Calculated properties

1. 4H-silicon carbide, (10-10)-oriented surface, 5.4-Å-thick slab passivated with hydrogen: LDA (remark: doubtful: it includes the strain energy of another functional's geometry) E_surf with the bulk solid and H2 molecules as reference states -0.306 J m-2
2. diamond cubic Si in Fd-3m, (111) surface, 6.3 Å film, hydrogen-capped: rSCAN (remark: doubtful: it includes the strain energy of another functional's geometry) E_surf with the bulk solid and H2 molecules as reference states 0.095 J m-2
3. Ge (germanium), (001)-oriented surface, 5.8-Å-thick slab passivated with hydrogen: PBE E_surf with the bulk solid and H2 molecules as reference states 0.600 J m-2
4. zinc-blende SiGe, (110)-oriented surface, 21.5-Å-thick slab passivated with hydrogen: PBEsol E_surf with the bulk solid and H2 molecules as reference states 0.307 J m-2
5. SnSi2Ge3 in P3m1, trigonal, (11-20)-oriented surface, 6.1-Å-thick slab passivated with hydrogen: MACE-MPA-0 (machine-learned potential) E_surf with the bulk solid and H2 molecules as reference states 0.205 J m-2
6. SnGe in F-43m, (110) surface, 10.8 Å film, hydrogen-capped: PBEsol E_surf with the bulk solid and H2 molecules as reference states 0.407 J m-2
7. SnSi2 in P3m1, trigonal, (11-20)-oriented surface, 8.3-Å-thick slab passivated with hydrogen: PW91 (remark: doubtful: it includes the strain energy of another functional's geometry) E_surf with the bulk solid and H2 molecules as reference states 0.117 J m-2
8. SnGe3 in R3m, rhombohedral, (11-20)-oriented surface, 4.2-Å-thick slab passivated with hydrogen: r2SCAN E_surf with the bulk solid and H2 molecules as reference states 0.328 J m-2
9. GeSi3 in P3m1, trigonal, (11-20)-oriented surface, 3.9-Å-thick slab passivated with hydrogen: MACE-MPA-0 (machine-learned potential) E_surf with the bulk solid and H2 molecules as reference states 0.044 J m-2